Q: What does LAK on r²SCAN geometries give for an O atom (neighbours Ga at 1.90 Å (which has 4 O), Ga at 2.06 Å (5 O), In at 2.17 Å (5 O), In at 2.27 Å (5 O); 3.26 Å from the defect) at an O vacancy (charge +2; the missing O was bonded to 1 In, 1 Ga and 2 Zn; nearest metals Zn at 2.1 Å, Zn at 2.2 Å, Ga at 2.2 Å, In at 2.3 Å and Ga at 2.9 Å) in a-InGaZnO4 (cooling rate 3 K/ps) (remark: such values missed their lab check; a learned potential made the glass; the sign means little, as η is near 1)?
A: The ¹⁷O NMR quadrupolar coupling parameter C_Q is 1.67 MHz and the electric-field-gradient (EFG) asymmetry η is 0.72.